DFT results

* initially bare Mo(110), after adsorbing 7.2 Cl per nm², 0.84 nm² cell: r²SCAN+rVV10 (remark: from a provisional projection) average back-bond ICOHP to Mo before surface modification (bonds that stay intact, surface Mo that receives 1 added Cl) -2.27 eV, mean ICOHP per intact Mo–Mo back bond in the modified surface, surface Mo carrying 1 added Cl -2.21 eV
* monolayer MoS2 with 5.7 F per nm² adsorbed, 1.40 nm² slab cell: r²SCAN+rVV10 (remark: a rebuilt layer, which a real surface needn't reach; from a provisional projection; its electronic state is in doubt) mean S–Mo back-bond ICOHP on the unmodified surface (bonds that stay intact, surface S later lifted and bonded to 1 added F) -3.46 eV, average ICOHP(S–Mo) after modification over the back bonds that remain intact for a lifted surface S bound to 1 added F -2.01 eV